First-principles data

| Compound | Functional | Average volume per atom [Å^3/atom] |
|---|---|---|
| 2H-tin disulfide | optB86b-vdW | 23 |